compound & space group & case & theory & remark & result \\
\hline
monoclinic HZO & Pc, No. 7 & substitutional F impurity at the O site paired with the Hf vacancy, polar o-phase, (001) planes stacked Hf/Zr/Hf/Zr, q = -3, O site with 2 × d(Hf–O) of 2.04–2.13 Å and 1 × d(Zr–O) of 2.17 Å & r2SCAN & such values missed their lab check, which had only other elements; the frozen core may make Hf's shifts 10 to 20% too large & initial-state Hf 4f binding-energy shift from the perfect crystal (one atom 2.9 Å from the defect's centre) -0.17 eV \\
hafnon (hafnium orthosilicate) & - & substitutional F impurity at the O site paired with the O vacancy, in the q = +1 charge state & r2SCAN & such values missed their lab check, which had only other elements & initial-state Hf 4f binding-energy shift from the perfect crystal (one atom 3.1 Å from the defect's centre, the lower in value of 2 sorts there) 0.23 eV; initial-state Hf 4f binding-energy shift from the perfect crystal (one atom 3.1 Å from the defect's centre, the higher in value of 2 sorts there) 0.48 eV; initial-state Hf 4f binding-energy shift from the perfect crystal (one atom 3.2 Å from the defect's centre) 0.44 eV; initial-state Hf 4f binding-energy shift from the perfect crystal (one atom 3.3 Å from the defect's centre) 0.53 eV \\
baddeleyite-type hafnium dioxide & - & Hf vacancy, in the q = -4 charge state & r2SCAN & such values missed their lab check, which had only other elements; the frozen core may make Hf's shifts 10 to 20% too large & initial-state Hf 4f binding-energy shift from the perfect crystal (one atom 3.1 Å from the defect's centre) -1.20 eV; initial-state Hf 4f binding-energy shift from the perfect crystal (one atom 3.3 Å from the defect's centre, the lower in value of 2 sorts there) -1.04 eV; initial-state Hf 4f binding-energy shift from the perfect crystal (one atom 3.3 Å from the defect's centre, the higher in value of 2 sorts there) -0.89 eV; initial-state Hf 4f binding-energy shift from the perfect crystal (one atom 3.4 Å from the defect's centre, the lower in value of 2 sorts there) -1.08 eV; initial-state Hf 4f binding-energy shift from the perfect crystal (mean over 2 atoms 3.4 Å from the defect's centre, the higher in value of 2 sorts there) -0.88 eV; initial-state Hf 4f binding-energy shift from the perfect crystal (one atom 3.5 Å from the defect's centre) -0.88 eV \\